crystal  space group  system  theory  result
PtPdSi  F-43m  -1.5% uniaxial strain along [001]  r²SCAN  mean density of states in a window of roughly ±0.2 eV centred on EF 0.406 states/eV per atom; ⟨vF⟩ 7.226 10⁵ m/s; strain energy per atom -0.768 meV/atom; σ_uniaxial (tensile > 0) -0.405 GPa
TiMoTe4  P2/m  -  PBE  mean density of states in a window of roughly ±0.2 eV centred on EF 0.743 states/eV per atom
FeCoPdRh  Pmmm  on the lattice of FeCoPdNi  LDA  mean density of states in a window of roughly ±0.2 eV centred on EF 1.148 states/eV per atom; ⟨vF⟩ 3.017 10⁵ m/s; spin polarisation in the vicinity of the Fermi level 14.65 %; largest local magnetic moment (spin contribution) 2.579 Bohr magnetons
MnCdO2  P4/mmm  on the lattice of MgCdO2  RPBE  mean density of states in a window of roughly ±0.2 eV centred on EF 0.106 states/eV per atom; spin polarisation in the vicinity of the Fermi level 85.05 %; largest local magnetic moment (spin contribution) 4.394 Bohr magnetons
NbSi4C3Ge2  P3m1  -  r²SCAN  mean density of states in a window of roughly ±0.2 eV centred on EF 0.290 states/eV per atom
ordered Zr0.4Hf0.6N  I4/mmm  -  PBEsol  mean density of states in a window of roughly ±0.2 eV centred on EF 0.313 states/eV per atom
HfAs  Fm-3m  -  PBE  mean density of states in a window of roughly ±0.2 eV centred on EF 0.469 states/eV per atom; ⟨vF⟩ 8.138 10⁵ m/s; isotropic shear modulus μ (Hill approximation) 59.58 GPa; Hill Young's modulus EH 154.5 GPa; elastic constant C11 314.0 GPa; elastic constant C12 33.17 GPa
HfSiCSn  R3m  -  PBE  mean density of states in a window of roughly ±0.2 eV centred on EF 0.551 states/eV per atom